Simulation summary

| crystal | symmetry | system | method | result |
|---|---|---|---|---|
| Be1 S2 Zn1 | I-42d, no. 122 | (110) surface plane, thickness t = 7.2 Å | DFT (r2SCAN) | IP 6.62 eV |
| Mg3S2Se | Cc | (010) surface, 18.3 Å film | DFT (r2SCAN) | computed band gap 3.60 eV |